Calculated properties

Compound, Symmetry, Case, Functional, Remark, Result
NiIrSi₂ (nickel iridium silicide), Pmn2₁, "(100) facet, 3.4 Å thick", DFT (r2SCAN), -, surface energy 1.95 J m⁻²
Ta₂CSe(010), Imm2, 9.7 Å thick, LDA+SOC, -, density of states within about 0.2 eV of the Fermi energy 0.544 states/eV per atom
rock-salt CsCl, Fm-3m, "(110) surface, 12.2 Å film", hybrid DFT (HSE06), -, conduction band minimum below the vacuum level 1.07 eV
In₄TeSe₂S, -, freestanding sheet, MACE-MPA-0 (machine-learned potential), -, mixing enthalpy ΔH_mix with respect to In₄Se₃S and In₄Te₃S in the same 2D structure 3.392 meV atom⁻¹
InGa₄PAs₄, Cm, -, PW91, doubtful: it includes the strain energy of another functional's geometry, formation energy from the elements -0.33 eV per atom
SnGe2Si5, Cm, -, AM05, -, directionally averaged hole effective mass (harmonic mean) 0.147 m_e; excess enthalpy over a mechanical mixture of Cm Sn₃Si₅ and Cm Ge₃Si₅ 16.73 meV atom⁻¹
CsCl-type RuSi, Pm-3m, "Pd substituting for Ru, 3.12% Pd", DFT (PBEsol), -, unit-cell parameter a 2.914 Å; avg. dopant–NN distance (8 neighbors) 2.578 Å; relative change in volume per atom 0.433 %
KNa₃Te₂O₆, P-3, -, SCAN, doubtful: the cell and its end members may not have kept one structure, excess enthalpy over a mechanical mixture of P-3 K₂TeO₃ and P-3 Na₂TeO₃ 28.44 meV atom⁻¹
MoCrSi₂ (molybdenum chromium silicide), P2₁, "(001) facet, 4.7 Å thick", DFT-LDA, "doubtful: the average over energy may be far from the value at the Fermi level itself, and can even change the other way", density of states within about 0.2 eV of the Fermi energy 0.840 states/eV per atom
Cd₃SSeTe, Imm2, -, DFT (PBEsol), -, calculated VBM–CBM gap 0.33 eV
GeSn₂SiO₈, P3, -, DFT (PBE), -, directionally averaged hole effective mass (harmonic mean) 3.457 m_e
BiSbSeTe2, C2/m, "sheet, 3 layers", r2SCAN+rVV10, -, conduction band minimum below the vacuum level 4.51 eV
skutterudite CoAs₃, -, "Coᵢ⁰ defect, 32-site supercell", DFT (PBE), -, maximum change in position of a host atom 0.340 Å
Rh-Co compound RhCo, P-6m2, "(11-20) facet, 7.9 Å thick", DFT-LDA, -, density of states within about 0.2 eV of the Fermi energy 1.802 states/eV per atom; spin polarisation in the vicinity of the Fermi level -19.26 %; largest local spin magnetic moment μ_spin 1.924 μ_B
ZrCoNiSi2, I-4m2, "(100) surface, 3.7 Å film", DFT (PBEsol), -, density of states within about 0.2 eV of the Fermi energy 0.676 states/eV per atom; largest local spin magnetic moment μ_spin 0.000 μ_B
InAlP2, Cm, "(010) surface, 6.0 Å film", DFT (PBEsol), -, average distance from each atom to its closest neighbor 2.393 Å; extent of the slab's atomic coordinates along the surface normal 4.562 Å; shortest interatomic distance 2.317 Å
MgCd₃S₂Se₂(010), Cm, 8.4 Å thick, DFT (PBE), -, IP 6.02 eV
SrAg₄PSb, R3m, "V_{Sb}⁰ defect, 28-site supercell", LAK, -, density of states within about 0.4 eV of the Fermi energy 0.148 states/eV per atom
Mg₄HfZrO₈ (magnesium hafnium zirconium oxide), C2/m, -, hybrid DFT (HSE06), -, calculated maximum gap around the Fermi energy 5.694 eV; calculated energy of the lowest unoccupied state relative to the highest occupied state 5.694 eV
CoNi3Si8, Pm-3m, "Al substituting for Si, 6.25% Al", DFT-LDA, -, density of states within about 0.4 eV of the Fermi energy 0.176 states/eV per atom
hexagonal Na₃Sb(10-10), P6₃/mmc, 4.6 Å thick, DFT (r2SCAN), doubtful: it includes the strain energy of another functional's geometry, surface energy 0.50 J m⁻²
MnNiTe₂ (manganese nickel telluride), R3m, "freestanding sheet, 1 layer thick", DFT-LDA, -, density of states within about 0.2 eV of the Fermi energy 0.576 states/eV per atom; spin polarisation in the vicinity of the Fermi level 46.39 %; largest local spin magnetic moment μ_spin 3.719 μ_B
BiSb3Se3Te3, Cm, "(010) surface, 4.2 Å film", DFT (PBE), -, calculated VBM–CBM gap 1.51 eV
KNaTe (potassium sodium telluride), Pnma, "(001) facet, 4.7 Å thick", DFT (PBE), -, conduction band minimum below the vacuum level 1.33 eV